{"compound": "Sc4AlN5", "space_group": "Immm", "method": "DFT (r2SCAN)", "lowest q = 0 optical phonon frequency ν_opt (minus sign if imaginary) [cm^-1]": -79.35}
{"compound": "K2CaSn2S4", "space_group": "C2/m", "method": "DFT-PBEsol", "lowest q = 0 optical phonon frequency ν_opt (minus sign if imaginary) [cm^-1]": 47.76}
{"compound": "MnGa2Al6", "space_group": "P-62m", "method": "hybrid DFT (HSE06)", "lowest q = 0 optical phonon frequency ν_opt (minus sign if imaginary) [cm^-1]": 84.78}
{"compound": "InGa4P5", "space_group": "#44", "method": "PET-OMat-S (machine-learned potential)", "lowest q = 0 optical phonon frequency ν_opt (minus sign if imaginary) [cm^-1]": 63.95, "mean κ_lat (T = 300 K) [W m-1 K-1]": 38.46, "mean phonon thermal conductivity κph at room temperature, excluding phonon-isotope scattering [W m-1 K-1]": 40.00}
{"compound": "Cs2AuCl", "space_group": "Cmcm", "method": "DFT (LDA)", "lowest q = 0 optical phonon frequency ν_opt (minus sign if imaginary) [cm^-1]": 20.09}
{"compound": "ZrTaC", "space_group": "#12", "method": "PET-OMAD-S (machine-learned potential)", "lowest q = 0 optical phonon frequency ν_opt (minus sign if imaginary) [cm^-1]": 121.0}
{"compound": "Cd2Zn3Te5", "space_group": "I-4m2", "system": "+3.6% shear strain between [100] and [001]", "method": "hybrid DFT (HSE06)", "lowest q = 0 optical phonon frequency ν_opt (minus sign if imaginary) [cm^-1]": 33.86}
{"compound": "GaMoO4F", "space_group": "P4/nmm", "system": "at 8 GPa", "method": "DFT-PBEsol", "lowest q = 0 optical phonon frequency ν_opt (minus sign if imaginary) [cm^-1]": -131.8}
{"compound": "La3AlC", "space_group": "Pm-3m", "method": "hybrid DFT (HSE06)", "lowest q = 0 optical phonon frequency ν_opt (minus sign if imaginary) [cm^-1]": -305.8}
{"compound": "SrAg6F8", "space_group": "R-3", "method": "DFT-PBEsol", "lowest q = 0 optical phonon frequency ν_opt (minus sign if imaginary) [cm^-1]": 38.59}
{"compound": "BeCdSi2As4", "space_group": "#82", "system": "[001] axis strained uniaxially by -2.25%", "method": "hybrid DFT (HSE06)", "lowest q = 0 optical phonon frequency ν_opt (minus sign if imaginary) [cm^-1]": 78.31}
{"compound": "MgWS4", "space_group": "C2/c", "method": "rVV10", "lowest q = 0 optical phonon frequency ν_opt (minus sign if imaginary) [cm^-1]": -43.58}
{"compound": "arsenopyrite-type FeAsTe", "system": "[010] axis strained uniaxially by -1%", "method": "PET-OMat-S (machine-learned potential)", "lowest q = 0 optical phonon frequency ν_opt (minus sign if imaginary) [cm^-1]": 89.53}
{"compound": "NaLiGa2Te4", "space_group": "#82", "method": "r²SCAN+D3(BJ)", "lowest q = 0 optical phonon frequency ν_opt (minus sign if imaginary) [cm^-1]": 40.03, "one-third of the trace of the high-frequency dielectric tensor": 6.285, "zero-frequency electronic refractive index (directional average)": 2.507}
{"compound": "AlGeO3", "space_group": "#162", "system": "at p = 10 GPa", "method": "DFT-PBEsol", "lowest q = 0 optical phonon frequency ν_opt (minus sign if imaginary) [cm^-1]": 187.7, "mean κ_lat (T = 300 K) [W m-1 K-1]": 51.13, "lattice thermal conductivity perpendicular to the c axis at room temperature [W m-1 K-1]": 60.14, "κL along the c axis at room temperature [W m-1 K-1]": 33.11, "mean phonon thermal conductivity κph at room temperature, excluding phonon-isotope scattering [W m-1 K-1]": 53.23}
{"compound": "W", "space_group": "Pm-3n", "system": "+1.5% biaxial strain in the (001) plane", "method": "DFT-PBEsol", "lowest q = 0 optical phonon frequency ν_opt (minus sign if imaginary) [cm^-1]": 94.24}